formula, space group, case, theory, remark, result
rutile TiO2, P42/mnm, "Mn on Ti's site, charge 0, spin 3/2, about D2h symmetry, nucleus: Mn with 6 O at 1.90 to 1.93 Å, part of the defect and with the most spin", PBEsol on HSE06 geometries, -, net unpaired spin inside the atomic Voronoi polyhedron 2.653 electrons
orthorhombic nickel monosilicide, Pnma, "MnP-type, b < a < c, uniaxial strain perpendicular to (010), transverse lattice vectors fixed", r2SCAN meta-GGA, past the first instability in r2SCAN, energy relative to the unstrained structure at 33% tensile strain 615.9 meV atom⁻¹; energy relative to the unstrained structure at 33.8% tensile strain 636.2 meV atom⁻¹; energy relative to the unstrained structure at 34.5% tensile strain 656.6 meV atom⁻¹; energy relative to the unstrained structure at 36% tensile strain 697.5 meV atom⁻¹; energy relative to the unstrained structure at 36.8% tensile strain 718.0 meV atom⁻¹; energy relative to the unstrained structure at 37.1% tensile strain 728.0 meV atom⁻¹
tetragonal TiTaN2, I4_1/amd, "Sb-on-Ta substitution, chemically ordered alloy", PBEsol on r2SCAN geometries, not checked against measurements, "defect formation energy of dissolved Sb, chemical potentials fixed by bulk Sb and bulk Ta 6.32 eV"
one Xe atom on isolated single-layer graphene with a 6-atom vacancy of one ring, -, at the saddle point for passage through the sheet, r2SCAN+rVV10, -, "membrane deformation energy 0.01 eV; net spin moment 0.00 μ_B; maximum magnitude of an atomic moment opposed to the main moment, PAW-sphere integrated 0.57 μ_B; maximum local moment magnitude, PAW-sphere integrated 0.57 μ_B"
gaseous Mo(PhEt)(CO)2, -, name: dicarbonyl(ethylbenzene)molybdenum, binary-encounter-Bethe (BEB) theory on G0W0 levels//ωB97X-D3(BJ), not checked against measurements, total ionization cross section at an incident electron energy of 50 eV 31.8 Å²; total ionization cross section at an incident electron energy of 70 eV 33.5 Å²; total ionization cross section at an incident electron energy of 100 eV 32.6 Å²; total ionization cross section at an incident electron energy of 200 eV 25.9 Å²; total ionization cross section at an incident electron energy of 500 eV 15.3 Å²; total ionization cross section at an incident electron energy of 1000 eV 9.29 Å²
α-Al2O3, R-3c, "Mg on Al's site next to Si on Al's site, charge -1, spin 1/2, about C1 symmetry, nucleus: O with 3 Al at 1.80 to 1.92 Å, 2.34 Å from the atom with the most spin", r2SCAN on HSE06 geometries, this charge is never the stable one, e²qQ/h for ¹⁷O 2.26 MHz; net unpaired spin inside the atomic Voronoi polyhedron 0.087 electrons
Ca/Ge co-substituted wurtzite AlN with cation-site fractions of 25% Ca and 25% Ge, -, "stress-free, single Al24Ca12Ge12N48 special quasirandom structure, collective polarization reversal through the hexagonal-BN-like intermediate", HSE06 on r2SCAN+rVV10 geometries, not checked against measurements, polarisation switching barrier 303.8 meV per formula unit
free-standing (211) slab of antipolar orthorhombic (Pbca) ZrO2 with 5 cation layers, -, "indexed with a = 10.1 Å, b = 5.3 Å, c = 5.1 Å, clean slab biaxially strained by -3%", r2SCAN+rVV10, not checked against measurements, "in-plane stress along the 7.10 Å cell edge in the bulk crystal at the same strain (tensile positive) -13.71 GPa; in-plane normal stress of the equally strained bulk transverse to the 7.10 Å lattice vector (positive in tension) -13.99 GPa; bulk shear stress magnitude τ at the same strain (in-plane, along the 7.10 Å cell edge) 1.34 GPa; surface stress f_xx (x along the 7.10 Å cell edge, tensile > 0) 4.19 N/m; in-plane surface stress normal to the 7.10 Å lattice vector (positive = tensile) 8.10 N/m; unsigned shear surface stress along the cell's 7.10 Å side 0.81 N/m"
5-atom Zn cluster on β-Si3N4(10-10) with 4.5 NH2 and 4.5 NH per nm², -, "most stable configuration found, no reaction with the surface", r2SCAN+rVV10, this method missed its lab check, cluster binding energy per atom vs. separated adatoms on the surface (positive = bound) 0.43 eV; energy per atom above the bulk-metal reference 1.02 eV; mean adsorption energy per atom relative to free atoms (positive = exothermic) 0.67 eV; dissociation energy into adsorbed 3-atom and 2-atom clusters 1.22 eV
reaction Ir(MeCp)(cod)* + O* → Ir(MeCp)* + cyclo[CH(O)CH2CH2CHCHCH2CH2CH]* on Ir(111) precovered with 7.4 O per nm², -, "1.61 nm² cell, cod: 1,5-cyclooctadiene", harmonic transition-state theory on optB88-vdW//rev-vdW-DF2, "the same calculation in rev-vdW-DF2 missed its lab check on clean surfaces' barriers; includes a transfer of charge that depends on the cell, and is probably overstated; DFT didn't follow the whole path; may be too fast, as any rise to the separated fragments isn't counted", log10 of the forward reaction rate per site in s⁻¹ at unit coverages and 200 °C -11.3; log10 of the forward reaction rate per site in s⁻¹ at unit coverages and 300 °C -6.9; log10 of the forward reaction rate per site in s⁻¹ at unit coverages and 400 °C -3.8
elementary step Ru(acac)3* → Ru(CH3C(O)CHC(CH2)O)(acac)2* + H* on Ru(10-15) with 5.9 Al nm⁻² preadsorbed, -, "1.69 nm² cell, acac: acetylacetonate", RPBE//rev-vdW-DF2, it binds differently on the clean surface, "coverage-induced shift of the transition-state energy from its clean-surface value, both relative to the gas phase 1.24 eV"
amorphous oxide with a metal composition of In:Ga:Zn = 1:2:1, -, "Zn atom (bonded to 4 O; 2.92 Å from the defect) at an O vacancy with one H 3.9 Å away (charge -1; as H on metal; the missing O was bonded to 2 Ga and 1 Zn; the metals nearest to the vacant site are Ga at 1.3 Å, Ga at 2.1 Å, In at 2.1 Å, Ga at 3.3 Å and Ga at 3.4 Å)", r2SCAN meta-GGA, "not checked against measurements; a learned potential made the glass; metals trap two of the electrons, and in HSE06 such forms are almost never as stable as charge +1; without the cell's charged background, about 0.2 eV higher per unit of positive charge; with the core hole its sign may differ", initial-state chemical shift of the Zn 1s binding energy from its mean in the defect-free film -0.33 eV; initial-state ΔBE(Zn 1s) vs. the same atom without the defect 0.00 eV